First-principles data

We ran PBEsol on TaSbO₅ [P1] (P1 configuration, 67% heteroatomic pairs) and found that its formation enthalpy is -2.07 eV per atom.
When Cd₂Na₅As₃ [I4/mmm] is calculated with MS2 (remark: doubtful: it includes the strain energy of another functional's geometry), the formation enthalpy is -0.35 eV per atom.
We ran LDA on Ni₂RuSi₆ [P3̄m1] and found that its formation enthalpy is -0.42 eV per atom.
When Al₂GaInP₃As [Amm2] (Amm2 configuration, 50% heteroatomic pairs) is calculated with PBE, the formation enthalpy is -0.43 eV per atom.